* second transition state in the aqueous cleavage of the Si-Br bond of Si(SiH3)3-Br (a cluster model of silicon after a halogen's etch) by HF, 6 further explicit waters, etchant at 1 mol/L, associative path; at this point: 2 H transfers: ωB97M-V/SMD//B3LYP-D4 Si-Br Wiberg bond order (bond to the leaving group) 0.20, intrinsic atomic orbital charge on the central Si 0.46 e, intrinsic atomic orbital charge on the leaving Br -0.67 e
* corundum (alumina), Hf–H complex (Hf_{Al}–H_{i}), charge +1, spin 1/2, about C1 symmetry, nucleus: O with 3 Al at 1.85 to 2.00 Å and 1 Hf at 1.99 Å, 2.33 Å from the atom with the most spin: HSE (remark: this charge is never the stable one) isotropic ¹⁷O hyperfine coupling a -3.44 MHz, axial ¹⁷O hyperfine coupling b (A∥ = a + 2b) -4.13 MHz, quadrupole coupling eQVzz/h of ¹⁷O 2.40 MHz, field-gradient asymmetry η 0.84, net spin on the atom (in its Voronoi cell) 0.022 electrons, net s spin on the atom (in its PAW sphere) 0.001 electrons
* Co(acac)3 adsorbed on Si-terminated CoSi2(111) precovered with 4.0 CH3 per nm², 1.49 nm² cell, acac: acetylacetonate: rev-vdW-DF2 longest C-C bond length within the adsorbate 1.51 Å, Co-O bond length within the adsorbate 1.89 Å, C-O bond length within the adsorbate 1.28 Å
* reaction Mo(N(CH3)2)* → Mo* + N(CH3)2* on Mo/Si-terminated tetragonal MoSi2(110): r²SCAN+rVV10//rev-vdW-DF2 (remark: this method puts whole depositions too far uphill) reaction energy (each species adsorbed separately) 0.76 eV
* diamond-cubic Ge [Fd-3m], Al on Ge's site next to interstitial O, at the measured lattice, charge -1, Cs symmetry, local vibrational mode: the 4th highest of 4, an asymmetric Ge-Al-Ge stretch: r²SCAN share of the mode's kinetic energy (on the defect's Al) 0.76, share of the mode's kinetic energy (on a Ge 2.42 Å from the defect's Al, the higher in share of 2 such) 0.12, share of the mode's kinetic energy (on a Ge 2.42 Å from the defect's Al, the lower in share of 2 such) 0.11, angle of the motion from a ⟨110⟩ direction (for the defect's Al) 2 degrees
* Ge4Se3S [P-1, no. 2], Pd at the Ge position (PdGe), at the 2i position of the ordered alloy, a site surrounded by 1 S and 2 Se atoms at 2.53 Å on average: r²SCAN+rVV10 (remark: the spin is unsure) unpaired electrons (charge 0) 0.0, unpaired electrons (charge -1) 1, unpaired electrons (charge -2) 0.0, local moment on the Pd atom (charge -1, in its PAW sphere) 0.34 μB
* monoclinic ZrO2 [P21/c], N on O's site next to N on O's site, charge +2, at a 3-fold site of O, C1 symmetry, local vibrational mode: the only one, mainly a stretch of N-N: r²SCAN (remark: its lab check passed, but had no case like this; the ground state's spin is unsure) harmonic wavenumber 1459 cm-1, harmonic wavenumber (¹⁵N in place of ¹⁴N at both of the defect's N) 1410 cm-1
* thermal ALD of CuAl2 on Al/Cu-terminated θ-CuAl2(101) from Cu(dmap)2, then Al(CH3CH(CH2)CH3)3, doses: 10 Pa for 2 s then 100 Pa for 10 s, with 5 s purges, dmap: 1-dimethylamino-2-propoxide: a mean-field microkinetic model on RPBE//rev-vdW-DF2 (worse than guessing on published processes) (remark: this model missed its lab check; the precursor already loosens a ligand as it lands; the model has no sink for the precursor's carbon, so any that stays limits growth; saturation is unsure, as dense layers rebuild the surface; no growth of CuAl2, with solid C favoured; that may be false, as this functional puts deposition too far uphill) net Al growth per cycle (200 °C) 0.00 atoms/nm², net Cu growth per cycle (200 °C) 0.00 atoms/nm², net Al growth per cycle (300 °C) 0.00 atoms/nm², net Cu growth per cycle (300 °C) 0.00 atoms/nm², net Al growth per cycle (400 °C) 0.00 atoms/nm², net Cu growth per cycle (400 °C) 0.00 atoms/nm²
* vapor-phase conversion of TiH3F and BH3 into TiH4 and BH2F by exchange of ligands: collision-limit rate theory on CCSD(T)//ωB97X-D3(BJ) (remark: not checked against measurements; no saddle was found, and the real rate may be far lower; the pair may be trapped as a complex) log10 of an upper bound on the rate constant in cm³ molecule⁻¹ s⁻¹ (100 °C, high-pressure limit) -23.2, log10 of an upper bound on the rate constant in cm³ molecule⁻¹ s⁻¹ (200 °C, high-pressure limit) -20.2, log10 of an upper bound on the rate constant in cm³ molecule⁻¹ s⁻¹ (300 °C, high-pressure limit) -18.2, log10 of an upper bound on the rate constant in cm³ molecule⁻¹ s⁻¹ (400 °C, high-pressure limit) -16.9
* the aqueous cleavage of the Zr-O bond of Zr(OH)3-OZr(OH)3 (a cluster model of ZrO2) by HF2⁻ with NH4⁺, 3 further explicit waters, etchant at 1 mol/L, its parts already together, a path on which the metal first binds the new group: ωB97M-V/SMD//B3LYP-D4 (remark: this method missed its lab check; includes the metal's uptake of water; the metal may hold too few waters; forms with a further bridge, which can be much lower, were left out) Gibbs energy of the product complex relative to the separated reactants (25 °C) -132.0 kJ/mol
* one Mg atom on free-standing monolayer 1T-HfSe2 with two Se vacancies, one in each face and as close as they can be, where it lands: r²SCAN+rVV10 Bader charge of Mg 0.80 e, shortest Mg-Se distance 2.72 Å, shortest Mg-Hf distance 3.05 Å
* one N atom on free-standing monolayer 1H-MoS2 with O in place of one S of the upper face, at its deepest site: r²SCAN+rVV10 (remark: bonds of the sheet break open) height above the sheet's mid-plane 1.51 Å, Bader charge of N -1.28 e, magnetic moment in the PAW sphere of N 0.12 μB, shortest distance from the guest N to the sheet's S 1.59 Å, shortest distance from the guest N to the sheet's Mo 2.08 Å, largest displacement of an atom of the sheet 0.86 Å
* Mo at the Σ9 (221)[1-10] symmetric tilt grain boundary in fcc Ir, substituting for Ir, 1.13 solute atoms per nm²: PBEsol + Landauer transport (remark: the same calculation in r2SCAN missed its lab check on pure metals' clean boundaries; may not be converged) specific resistance added to the clean boundary's 0.046 fΩ m², specific resistance 0.656 fΩ m², mean electron reflection probability 56.4 %, Landauer conductance per area 0.8606 ×10¹⁵ S/m²
* the gas-phase dissociative ionization e⁻ + Te(NEt2)(OH) → Te(NEt2)⁺ + OH + 2 e⁻: CCSD(T)//ωB97X-D3(BJ) (remark: not checked against measurements; a ground state's spin is unsure) thermochemical threshold energy at 0 K 9.98 eV
* hydroxylated m-HfO2(-111) with terminal and bridging OH coverages of 2.3 and 2.3 nm⁻², C atom (bonded to 2 H and 2 C; one of 2 alike) of intact adsorbed BuNH2, 0.76 nm⁻² coverage: HSE06 ΔSCF on r²SCAN+rVV10 geometries (remark: not checked against measurements) core-level C 1s binding-energy shift (relative to C bonded to 2 H and 2 C in gaseous BuNH2, a mean over 2 such atoms) -0.27 eV
* aqueous [VO(C3H2O4)(H2O)3], octahedral, doublet, ligand bound by 2 carboxyl O; ligand, in any protonation state: malonate: B3LYP-D4/C-PCM with 12 explicit outer waters mean bond length from V to the ligand's carboxyl O 1.972 Å, mean bond length from V to oxo 1.599 Å, mean bond length from V to water 2.151 Å, number of hydrogen bonds donated to the outer waters 6, number of hydrogen bonds accepted from the outer waters 6
* vapor-phase conversion of MoO2F2 and TiCl4 into MoO2ClF and TiCl3F by exchange of ligands: CCSD(T)//ωB97X-D3(BJ) (remark: not checked against measurements; DFT didn't confirm the whole path; a lower saddle may exist; its basis overbinds saddles with such heavy atoms, so the barrier is probably too low) transition-state enthalpy at 298 K (relative to the separated reactants, singlet path, step 2 of 2) -28.0 kJ/mol
* the reaction CHCHCCHCHCHCCH* → CHCHCCHCHCHCC* + H* on Rh(100): harmonic transition-state theory on r²SCAN+rVV10//rev-vdW-DF2 (remark: the same calculation in rev-vdW-DF2 missed its lab check on barriers) log10 of the forward rate constant in s⁻¹ (200 °C) 5.8, log10 of the forward rate constant in s⁻¹ (300 °C) 7.1, log10 of the forward rate constant in s⁻¹ (400 °C) 8.1, log10 of the backward rate constant in s⁻¹ (300 °C, per site at unit coverages) 6.8
* amorphous Ga-Zn oxide (Ga:Zn = 1:5), Zn atom (bonded to 4 O; 3.56 Å from the defect) at an O vacancy holding two H (charge 0; as two H on metals; the missing O was bonded to 1 Ga and 3 Zn; nearest metals Ga at 1.6 Å, Zn at 2.1 Å, Zn at 2.2 Å, Zn at 3.0 Å and Zn at 3.5 Å): r²SCAN (remark: not checked against measurements; a learned potential made the glass; includes a lasting rearrangement of the glass; with the core hole its sign may differ) initial-state Zn 1s binding-energy shift (relative to its element's mean in the defect-free film) 0.21 eV, initial-state Zn 1s binding-energy shift (relative to the same atom without the defect) 0.03 eV
* (11-20) surface of α-AlF3, ligand transfer F* + TiCl4 → Cl* + TiFCl3, which hands Cl to a top Al atom (originally bonded to 5 F), cell area 1.39 nm²: RPBE//r²SCAN+rVV10 (remark: not checked against measurements) energy of the most strongly bound state found (relative to the separated reactants) 0.02 eV, reaction energy (from the most strongly bound state found to the separated products) 0.12 eV
* V_O with added N near the a-HfO2/a-SiO2 interface, 2.7 Å deep in a-HfO2, measured from interface 1: HISS (remark: one site in one model; a metastable level in HSE06; the same calculation in HSE06 missed its lab check) transition level above valence band of amorphous HfO2 (+1/0) 2.65 eV, transition level above valence band of amorphous HfO2 (0/-1) 2.92 eV
* aniline adsorbed on bare tetragonal SrTiO3(001), TiO2-ended, coverage 0.83 per nm², intact: r²SCAN+rVV10 (remark: the real surface's reconstruction is left out) shortest bond from adsorbate N to surface Ti 2.29 Å, largest change in C-N bond length on adsorption 0.032 Å, largest change in C-C bond length on adsorption -0.012 Å
* an S vacancy with added Cl near the interface of amorphous HfO2 on monolayer WS2, 1.5 Å into the monolayer WS2 from interface 1: r²SCAN+rVV10 (remark: one site in one model; shallow levels aren't counted; includes a wider rearrangement of the stack; its depth differs with its charge) stable charge with the Fermi level at the VBM of monolayer WS2 1 e, stable charge with the Fermi level at the CBM of monolayer WS2 -2 e
* W segregant at the N-terminated Cu(111)/TiN(111) coincidence interface, 0.66 nm² of interface per solute atom, surface cell ratio 4:3, relative rotation 30°, residual TiN strain -2.4% / -2.4%: RPBE (remark: not checked against measurements; an idealized interface, with no sites tried inside the TiN; the two sides sheared, so it depends on the coverage) segregation energy from a substitutional site in bulk Cu (negative if bound) (most stable site) -1.97 eV